* C$_{10}$H$_4$ClMnO$_4$S (P-1): r2SCAN+rVV10 mean electron effective mass 15.00 m_e
* Sr6ZnTc2O12 (#12): r2SCAN net magnetic moment 0.00 μB/atom
* RuCuP (Pmn2$_1$): r2SCAN mean Bader basin volume (Ru) 15.0 Å³, mean Bader basin volume (Cu) 12.8 Å³, mean Bader basin volume (P) 14.1 Å³
* ErCuIn (P-62m): r2SCAN plasma frequency 3.79 eV, rms Fermi velocity 5.64 ×10⁵ m/s, resistivity times mean free path 19.9 ×10⁻¹⁶ Ω m², lowest plasma frequency 2.51 eV, highest plasma frequency 5.52 eV, resistivity times mean free path along best axis 9.90 ×10⁻¹⁶ Ω m²
* LaSc$_5$Ir$_4$ (P4/mmm): r2SCAN states at Fermi level with spin-orbit coupling 0.32 per eV per atom, cohesive energy with spin-orbit coupling 5.83 eV/atom
* C$_{12}$H$_9$BrClN$_3$O$_3$ (Cc): r2SCAN+rVV10 field gradient Vzz (Br) 83.3 ×10²¹ V/m², field gradient's asymmetry (Br) 0.17, quadrupole coupling size (Br) 622 MHz, highest NQR line (Br) 312 MHz, field gradient Vzz (Cl) 36.2 ×10²¹ V/m², field gradient's asymmetry (Cl) 0.24
* Sc$_4$RhAg$_2$In (R-3m): r2SCAN mean Bader basin volume (Sc) 11.9 Å³, mean Bader basin volume (Rh) 29.5 Å³, mean Bader basin volume (Ag) 25.8 Å³, mean Bader basin volume (In) 28.7 Å³
* Rb2Na3I5 (C2/m): r2SCAN+rVV10 nearest neighbours (Na–I) 3.06 Å, nearest neighbours (Rb–I) 3.64 Å
* AuScO$_3$ (Cmmm): r2SCAN mean Bader charge (Au) 1.20 e, mean Bader charge (Sc) 2.12 e, mean Bader charge (O) -1.11 e
* Li2GdYF8 (I-4): r2SCAN energy above hull 2 meV/atom, cohesive energy 5.55 eV/atom, density 4.70 g/cm³
* ZnTeO4 (P2/c): HSE06 calculated band gap 2.71 eV
* Ca$_2$EuI$_6$ (C2/m): r2SCAN+rVV10 energy above hull 7 meV/atom, cohesive energy 3.57 eV/atom, density 4.41 g/cm³, formation energy with spin-orbit coupling -1.824 eV/atom
* Sc$_3$GaO$_6$ (R-3): r2SCAN shear modulus 85.7 GPa, Young's modulus 223 GPa, Poisson ratio 0.30, density 4.39 g/cm³, hydrostatic bulk modulus 189 GPa, universal anisotropy index 0.27
* YPd7 (Fm-3m): r2SCAN unscreened plasma energy of free electrons 4.57 eV, lowest plasmon 8.82 eV, plasmonic quality −ε1/ε2 at 633 nm 0.44, sunlight absorbed by an opaque piece 35 %, daylight through a 10 nm film 31 %, mean interband ε2 from 800 to 2500 nm 48
* Fe$_3$Sn$_7$ (Im-3m): r2SCAN shear modulus 26.6 GPa, Young's modulus 69.3 GPa, Poisson ratio 0.30, density 7.90 g/cm³, hydrostatic bulk modulus 58.9 GPa, universal anisotropy index 1.3
* C$_7$H$_9$ClO$_3$ (P2$_1$): r2SCAN+rVV10 electron mass (along b) 4.3 m_e